[ωB97M-V//ωB97X-D3(BJ)] gas-phase dissociative electron attachment e⁻ + MgCl(NMe2) → Mg(NMe2) + Cl⁻ (remark: not checked against measurements): thermochemical threshold energy at 0 K = 1.32 eV
[dielectric-dependent range-separated hybrid r2SCAN] Sn_Si in free-standing monolayer MoSi₂N₄ (remark: such values missed their lab check): transition level above valence band (0/-1) = 1.35 eV, transition level below conduction band (0/-1) = 1.50 eV, transition level relative to the vacuum level (0/-1) = -4.68 eV
[DD-r2SCAN] zinc-blende SiGe (F-43m), interstitial Si, an ordered alloy, net spin 1 μB at charge +1 and 0 μB at charge 0 (remark: one charge is never the lowest (negative U); such values missed their lab check): relaxation energy (charge +1, from the geometry of charge 0) = 0.29 eV, relaxation energy (charge 0, from the geometry of charge +1) = 0.39 eV
[B2GP-PLYP-D3(BJ)//ωB97X-D3(BJ)] the gas-phase dissociative ionization e⁻ + SiF(OH) → Si(OH)⁺ + F + 2 e⁻ (remark: not checked against measurements): thermochemical threshold energy at 0 K = 13.06 eV
[hybrid DFT (HSE06)] ordered Hf₀.₅Zr₀.₅O₂ (No. 7), oxygen divacancy, polar orthorhombic phase, Hf and Zr in alternate (001) planes, charge -1, spin 1/2, on the O site with 2 Hf and 2 Zr at a mean 2.19 Å and the O site with 2 Hf and 2 Zr at a mean 2.19 Å, about C1 symmetry, nucleus: Hf with 5 O at 2.03 to 2.21 Å, 3.31 Å from the atom with the most spin (remark: hardly checked against measurements for such a metal; this charge is never the stable one; the isotropic part lacks core polarization): isotropic ¹⁷⁷Hf hyperfine coupling a = 71.2 MHz, axial ¹⁷⁷Hf hyperfine coupling b (A∥ = a + 2b) = 5.04 MHz
[r2SCAN-D4//ωB97X-D3(BJ)] gas-phase ion-pair dissociation e⁻ + CHFBrI → CFBrI⁺ + H⁻ + e⁻ (remark: not checked against measurements): thermochemical threshold energy at 0 K = 10.97 eV
[r2SCAN+rVV10] amorphous Al₂O₃ with a surface OH density of 7.2 nm⁻², surface O atom (bonded to H and 2 Al; donating an H bond to O; 1.3 Å below the surface's top heavy atom) (remark: one small patch, and a learned potential made the glass; the surface is metastable, as it has a lower form): bond length O-H = 0.98 Å, shortest bond length O-Al = 1.85 Å, longest bond length O-Al = 1.87 Å, hydrogen-bond length from H to its acceptor (donated to O) = 1.89 Å
[DFT (r2SCAN)] O vacancy with added H near the interface of orthorhombic Hf0.5Zr0.5O2(100) on amorphous SiO2, 0.3 Å from interface 1, on the orthorhombic Hf₀.₅Zr₀.₅O₂ side (remark: one site in one model; includes a wider rearrangement of the stack; the same calculation in HSE06 missed its lab check): transition level above valence band of orthorhombic Hf0.5Zr0.5O2 (+1/-1) = 3.45 eV
[scalar-relativistic Hartree-Fock] free pair of neutral magnesium and ruthenium atoms, state: lowest found, energy reference: free atoms (remark: not checked against measurements): interaction energy (0.2 Å apart) = 9750.4 eV, interaction energy (0.25 Å apart) = 5985.2 eV, interaction energy (0.3 Å apart) = 3906.8 eV, interaction energy (0.35 Å apart) = 2697.4 eV, interaction energy (0.4 Å apart) = 1943.5 eV, interaction energy (0.45 Å apart) = 1415.6 eV
[rev-vdW-DF2] Ge substituting for one Si atom at a depth of 4.4 Å in Si-terminated tetragonal MoSi₂(112) (remark: this method missed its lab check on pure metals): substitution energy (Ge taken from solid Ge, Si returned to solid Si) = 0.58 eV
[HSE06 + Boltzmann transport with a constant relaxation time] SrZn₅ (No. 191), r²SCAN geometry (remark: the same calculation in r2SCAN missed its lab check on Hall coefficients for a constant mean free path): ordinary weak-field Hall coefficient at 295 K (negative if electron-like) (field along a) = 0.328 ×10⁻¹⁰ m³/C, ordinary weak-field Hall coefficient at 295 K (negative if electron-like) (field along c) = 0.866 ×10⁻¹⁰ m³/C, ordinary weak-field Hall coefficient at 295 K (negative if electron-like) (averaged over directions) = 0.507 ×10⁻¹⁰ m³/C
[a collision-limit estimate on CCSD(T)//PBE0-D3(BJ)] the gas-phase reaction TaF4(OH) → TaF4 + OH (remark: not checked against measurements): log10 of an upper bound on the high-pressure rate constant in s⁻¹ (200 °C) = -35.9, log10 of an upper bound on the high-pressure rate constant in s⁻¹ (300 °C) = -26.6, log10 of an upper bound on the high-pressure rate constant in s⁻¹ (400 °C) = -20.0